According to transition-state theory on optB88-vdW//r2SCAN+rVV10 (no better than guessing on published processes), the initial uptake of TiCl4 with no inhibitor on bare TiN(100) vs. amorphous Al2O3 (7.2 OH nm⁻²) (precursor at 10 Pa) (remark: r2SCAN+rVV10 missed its lab check on sticking probabilities; first steps on ideal surfaces, not a film's selectivity; one patch of a glass that a learned potential made; the slab has a lower form; this approach missed its lab check on selectivity; uptake on TiN(100) may be too high) has a decimal log of the ratio of uptake rates on TiN(100) and on Al2O3 at 150 °C of 0.0, a decimal log of the ratio of uptake rates on TiN(100) and on Al2O3 at 250 °C of 0.0 and a decimal log of the ratio of uptake rates on TiN(100) and on Al2O3 at 350 °C of 0.0.